Within r2SCAN+rVV10, the (001) facet of orthorhombic NO2F (Aea2) (remark: perhaps lowered by a distortion) is found to have a surface energy of 0.08 J/m2.
The (211) facet of tetragonal ordered Cd0.5Zn0.5GeAs2 (I-4) was studied in r2SCAN+rVV10, where its surface energy equals 0.79 J/m2.
The (01-15) facet of rhombohedral NaSc3S4 (R-3m) was studied in r2SCAN+rVV10, where its surface energy equals 0.83 J/m2.
Within r2SCAN+rVV10, the (011) surface of Cs3AlSb2 (P21/c) is found to have a surface energy of 0.24 J/m2.
The (11-1) facet of monoclinic GeB2As4O11 (C2) was studied in r²SCAN, where its surface energy equals 0.55 J/m2.
The (321) facet of tetragonal MgIn4N5 (I-4) was studied in r2SCAN+rVV10, where its surface energy equals 1.87 J/m2.
Within r2SCAN+U, the (001) facet of orthorhombic CuReO4 (Cmcm) is found to have a surface energy of 0.25 J/m2.
Within r²SCAN, the (10-10) facet of trigonal Pt2Ga3 (P-3m1) is found to have a surface energy of 1.09 J/m2.